1. chlorargyrite (AgCl), -1.6% [001] uniaxial strain: MACE-MPA-0 (machine-learned potential) strain energy 0.189 meV per atom, longitudinal stress in uniaxial tension (+) or compression (−) -0.173 GPa
2. Ti5W3C4 (No. 160), +1% isotropic strain within the (0001) plane: PET-MAD-S 1.6 (machine-learned potential) strain energy 2.989 meV per atom, direction-averaged in-plane stress σ_ip (positive for tension) 3.709 GPa
3. Ag2ZnSnTe4 (No. 121), -1.5% [001] uniaxial strain: MACE-MPA-0 (machine-learned potential) strain energy 0.464 meV per atom, longitudinal stress in uniaxial tension (+) or compression (−) -0.292 GPa
4. GePb5C5Sn (No. 8), +1% isotropic strain within the (001) plane: PBE+D3 strain energy 2.305 meV per atom, direction-averaged in-plane stress σ_ip (positive for tension) 1.728 GPa
5. MoSSe, two-dimensional crystal, strained +4.8% along both in-plane axes: Stillinger-Weber (force field) strain energy 48.61 meV per atom, mean in-plane stress (σ_xx + σ_yy)/2 (negative in compression) 4.819 N/m
6. Nb2O5 (Pmm2), -1% biaxial strain in the (010) plane: SevenNet-0 (machine-learned potential) strain energy 3.651 meV per atom, direction-averaged in-plane stress σ_ip (positive for tension) -4.494 GPa
7. Sn2S3Te (Ima2), +4.5% shear strain between [100] and [001]: GGA-PBE strain energy 2.365 meV per atom, tangential stress 0.624 GPa
8. HfTiO4 (No. 113), applied [100]–[001] shear of +6.75%: GGA-PBE strain energy 17.39 meV per atom, tangential stress 6.979 GPa